Computed values

Al3C2N (space group P2/m)
functional: r²SCAN
magnetic moment: 0.00 μB per atom